HfZr2MoC4 (R3m), neutral Hf vacancy, 32-atom cell, from the pure elements by DFT (r2SCAN) -> formation energy 8.01 eV
tetragonal aluminium monoxycarbide (No. 122) by DD-RSH-CAM -> calculated widest gap near the Fermi level 3.317 eV, calculated gap between filled and empty levels 3.317 eV
tetragonal As1 O4 Pd1 (110) (No. 109), 6.9 Å film by DFT (PBEsol) -> density of states within about 0.2 eV of the Fermi level 0.341 states/eV per atom
InSnSb (R3m), Tl substituting for In (site 1 of 2), 1 in 8 by r2SCAN+SOC -> density of states within about 0.4 eV of the Fermi level 0.393 states/eV per atom
monoclinic Ge2 O6 Sn1 Zn1 (010) (No. 15), 10.2 Å film by rev-vdW-DF2 -> electron affinity 4.38 eV
monoclinic Pt1 S2 Se2 Sn1 (No. 8) by HSE06+D3 -> lattice constant a 13.31 Å, lattice constant b 3.667 Å, lattice constant c 6.331 Å, density 6.500 g/cm³, mean distance to the nearest neighbour 2.457 Å, β of the conventional cell 117.6 °
triclinic Al2 Ga6 P7 Sb1 (No. 1), substitutional Zn impurity at the Al site (next to 2 P and 2 Sb), 1 in 4 by DFT (r2SCAN) (remark: doubtful) -> substitution energy 0.59 eV
cubic Al1 Ir1 Sc2 (No. 225) by DFT (r2SCAN) -> density of states within about 0.4 eV of the Fermi level 0.360 states/eV per atom
trigonal Ga3 In1 Se1 Te3 (No. 156), substitutional Ge impurity at the Ga site (site 1 of 3), 1 in 12 by rev-vdW-DF2 (remark: doubtful) -> substitution energy 1.05 eV
orthorhombic As2 O12 P1 Y3 (No. 21) by DFT (r2SCAN) -> formation energy -2.63 eV/atom
monoclinic Cu2 Hg1 Se1 Si1 Te3 (No. 8) by DFT (r2SCAN) -> formation energy -0.19 eV/atom
monoclinic ordered Zr0.5Ti0.5Te2 (No. 10) by DFT (LDA) -> density of states within about 0.4 eV of the Fermi level 0.475 states/eV per atom
D88 Zr5Si3 by vdW-DF3-opt1 -> density of states within about 0.4 eV of the Fermi level 0.540 states/eV per atom
hexagonal As3 Sn3 Y10 (No. 189) by DFT (r2SCAN) -> lattice constant a 8.733 Å, lattice constant c 6.385 Å
Cu2HgSiSeSTe2 (Cm) by DFT (r2SCAN) -> formation energy -0.26 eV/atom
rhombohedral Bi1 Nb1 O6 Sr2 (No. 146), neutral native O interstitial, 30-atom cell by DFT (r2SCAN) -> largest shift of a host atom 1.240 Å